r2SCAN+rVV10 gives the trigonal Ba3P2S8 (0001) surface (space group No. 164) (outermost layer Ba, subsurface 3 S) a displacement of surface barium atoms away from the middle of the slab of -0.18 Å. r2SCAN gives the monoclinic Sr2MgTeO6 (001) surface (space group No. 12) (outermost layer a half layer of Mg, subsurface O) a displacement of surface magnesium atoms away from the middle of the slab of -0.50 Å. r2SCAN gives the orthorhombic MnFeGa (101) surface (space group No. 62) (outermost layer Ga, subsurface Mn) a displacement of surface gallium atoms away from the middle of the slab of -0.05 Å. r2SCAN+rVV10 gives the (100) surface of Ag2SnTe3 (space group Cmc21) (ending in AgTe over SnTe) a displacement of surface silver atoms away from the middle of the slab of -0.65 Å and a displacement of surface tellurium atoms away from the middle of the slab of 0.09 Å.